compound & space group & system & theory & remark & result \\
\hline
clean (001)-oriented monoclinic HfO2 surface & - & Ga atom (bonded to 3 C, and to O of the surface) of intact adsorbed GaEt3, coverage 0.95 per nm² & r2SCAN+rVV10 & the surface is metastable, as it has a lower form & d_min(Ga–C) 1.97 Å; longest Ga–C bond length 2.13 Å; gallium–oxygen bond distance to the surface 1.96 Å; height along the surface normal, measured from the adsorbate-free slab's topmost heavy atom 1.9 Å \\
vitreous TiSi2O6 & - & reaction Si-O + NH3 → Si-NH2 + H-O of one molecule with one Si-O bond, mean over 3 typical bonds & PBE0-D3(BJ) on r2SCAN+rVV10 geometries & barely checked against measurements; a learned potential made the glass; probably about 0.2 eV too low, to judge by coupled cluster on molecules; the search is unsure in glasses with a metal; at some sites the attacked bond doesn't fully break; includes the molecule's move from another atom, where it may react more easily & barrier to reaction from the molecule's energetically most favourable state beside the bond 2.48 eV \\
beta-Ga2O3 & C2/m & vanadium (V, which isn't a vacancy) on Ga's site, in its lowest form at each charge & DFT-HSE06 & not checked against measurements & lowest principal value of the elastic dipole tensor for q = +2, E_F = E_VBM (positive = expansive) 0.3 eV; intermediate principal component of the defect elastic dipole in charge state +2, Fermi energy at the valence-band maximum, positive for a defect that expands the host 2.7 eV; highest principal component of the elastic dipole tensor, P_max (charge state +2, Fermi level at the valence band maximum, positive for expansion of the host) 4.0 eV \\
polar orthorhombic (Pca21) ZrO2 with Mg on 3.12% of the cation sites and W on 3.12% of the cation sites & - & stress-free, one quasi-random Zr30MgWO64 cell, uniform polarization reversal with oxygen crossing the cation planes, through Pbcm & DFT-PBEsol & not checked against measurements & energy barrier for polarization reversal 133.5 meV per formula unit; energy of the switched state referenced to the as-built state, dopants staying on the same sites -0.9 meV per formula unit; P_sp (half the switching charge along c) 67.7 μC/cm² \\
Zn2SnO4 (P4122) with Sb on 3.12% of the Zn sites (7.7×10²⁰ cm⁻³) & - & periodic array of neutral dopants, site beside 4 O, at the undoped r2SCAN lattice, site symmetry 2, no spin-orbit coupling & DFT-r2SCAN & the same calculation in HSE06 missed its lab check & shift of the absorption onset to higher energy on filling the rigid bands of the undoped host with as many electrons 0.963 eV; electron effective mass from the plasma frequency (undoped host, rigid bands, same n) 0.399 m0; unscreened plasma energy of the undoped host in the rigid-band approximation at the same electron concentration 1.63 eV \\
cubic boron arsenide & F-43m, cubic & nitrogen interstitial, in the lowest form on its migration path & DFT-r2SCAN & not checked against measurements & lowest principal value of the elastic dipole tensor for q = +1, E_F = E_VBM (positive = expansive) 2.5 eV; intermediate principal component of the defect elastic dipole in charge state +1, Fermi energy at the valence-band maximum, positive for a defect that expands the host 8.3 eV; highest principal component of the elastic dipole tensor, P_max (charge state +1, Fermi level at the valence band maximum, positive for expansion of the host) 23.7 eV \\
YAG (YAG) & - & selenium incorporated on the oxygen sublattice & DD-RSH-CAM & the host's gap may be too wide & (4+/2+) thermodynamic transition level above the valence band edge 3.17 eV; (4+/2+) thermodynamic transition level below the conduction band edge 4.91 eV; (2+/0) thermodynamic transition level above the valence band edge 3.32 eV; (2+/0) thermodynamic transition level below the conduction band edge 4.76 eV \\
second intermediate in the aqueous cleavage of the Si-O bond of Si(OH)F2-OH by F⁻ with NH4⁺ & - & 3 further explicit waters, etchant at 1 mol/L, its parts already together, associative path; at this point: adduct & ωB97M-V/SMD//B3LYP-D4 & - & Wiberg bond index of the Si–O bond to the leaving group 0.42; IAO-derived charge of the silicon center 2.02 e; IAO partial charge of the leaving oxygen atom -0.72 e \\
dissociation of adsorbed IrCl3 into adsorbed IrCl2 and Cl on CO-precovered Ir(111) (7.8 CO per nm²) & - & 1.03 nm² cell & RPBE//rev-vdW-DF2 & the layer rearranges into a higher form than its reference, and a lower one may exist & energy barrier for the surface reaction from the adsorbed initial state 0.58 eV; transition-state energy referenced to the vapour-phase reactant -0.19 eV; ΔE_a,app (covered − clean), with gas-phase reference states 2.43 eV \\
H3PO4-induced splitting of the Si–N bond in a water-solvated silicon nitride cluster (Si(NH2)2(OH)-NHSiH3) & - & 1 further explicit water, etchant at 1 mol/L, associative path & r2SCAN-D4/SMD//B3LYP-D4 & this method missed its lab check; probably overstates the barrier, as another protonated group would leave first; ωB97M-V's Si-N barriers are far below those from measured etch rates & activation free energy at 25 °C (largest rise from the reactants or any earlier minimum) 32.9 kJ/mol; decadic logarithm of the Eyring–Polanyi rate per bond in s⁻¹ at 25 °C with etchant at 1 mol dm⁻³ 7.0 \\
an O vacancy near the interface of amorphous HfO2 on amorphous SiO2 (model 2) & - & 1.8 Å into the amorphous HfO2 from interface 1, total charge 0, reaction: among the atoms of the O vacancy + H2, a step that breaks Hf-O, Hf-O, Hf-H, Hf-H, Hf-O and Hf-O and forms Hf-H, Hf-H, Hf-O and Hf-H & r2SCAN+rVV10 & one path at one site in one model; a more direct path may be much lower; not checked against measurements & ΔE‡ (forward) 0.50 eV; energy of the transition state relative to the final state 1.25 eV \\
aq. H2O2 oxidation of In(OH)2(H2O)-PH2 (In-P bond, InP cluster model) & - & 6 further explicit waters, etchant at 1 mol/L, multistep oxidation & ωB97M-V/C-PCM//B3LYP-D4 & this method missed its lab check; the change with temperature is unreliable; probably too high, as this functional overestimates saddles with a long O-O bond; the metal has fewer neighbors than in many solids, so may react far more easily than its film; the metal may hold too few waters; ωB97M-V's barriers on metals are below measured ones & decadic logarithm of the Eyring–Polanyi rate per bond in s⁻¹ at 80 °C with etchant at 1 mol dm⁻³ -6.2 \\
aluminum arsenide (AlAs) & - & pair made of beryllium incorporated on the aluminum sublattice and beryllium incorporated on the aluminum sublattice, in its lowest form at each charge & DFT-HSE06 & not checked against measurements & hydrostatic strain-induced shift in formation energy for charge state q = 0 at ΔV/V = -1.5% -98 meV; hydrostatic strain-induced shift in formation energy for charge state q = 0 at ΔV/V = +1.5% 87 meV; E_f(ε) − E_f(0) for charge state q = 0, biaxial strain ε = -2% in the (001) plane, most favorable orientation -354 meV; E_f(ε) − E_f(0) for charge state q = 0, biaxial strain ε = +2% in the (001) plane, most favorable orientation 9 meV; formation enthalpy change of the defect in charge state 0 with uniaxial loading along [110] to -1% strain, preferred orientation -125 meV; formation enthalpy change of the defect in charge state 0 with uniaxial loading along [110] to +1% strain, preferred orientation -30 meV \\
amorphous gallium-zinc oxide (2:1 Ga:Zn) & - & O atom (bonded to 2 Ga and 1 Zn; 3.00 Å from the defect) at an O vacancy (charge 0; the missing O was bonded to 3 Ga; nearest metals Ga at 1.4 Å, Ga at 2.2 Å, Ga at 2.8 Å, Zn at 3.3 Å and Ga at 3.3 Å) & DFT-r2SCAN & such values missed their lab check; a learned potential made the glass & electric quadrupole coupling constant C_Q of the O-17 nucleus 3.72 MHz; electric-field-gradient (EFG) asymmetry η 0.52 \\
aluminum antimonide (AlSb) & - & tungsten incorporated on the aluminum sublattice, charge +1, 2 unpaired electrons, no free-carrier scattering, 1e20 defects/cm³ & PBEsol (partly with r2SCAN force constants) + T-matrix and Boltzmann transport & the same calculation in r2SCAN missed its lab check on dopants that give free carriers; the defect's scattering is probably a little low; leaves out scattering by the defect's spin or reorientation & average inverse phonon lifetime due to defects at 0.5 THz 0.23 ns⁻¹; average inverse phonon lifetime due to defects at 1 THz 8.2 ns⁻¹; average inverse phonon lifetime due to defects at 1.5 THz 87 ns⁻¹; average inverse phonon lifetime due to defects at 2 THz 53 ns⁻¹; average inverse phonon lifetime due to defects at 3 THz 21 ns⁻¹ \\
amorphous SiO2 slab bearing 4.1 OH per square nanometer of surface & - & band of the Si-O stretch of OH bonded to Si (mixed with the bend of OH bonded to Si; motion of the slab's own bonds; the lower in wavenumber of 2 such; one mode per cell) at the reacting site after the step O-H* + SiCl4 → O-SiCl3* + HCl, 1.5 nm² cell & DFT-PBEsol & one small patch, and a learned potential made the glass; another conformer than in r2SCAN+rVV10; the product may have lower forms & average length of the bonds undergoing the stretching vibration 1.638 Å \\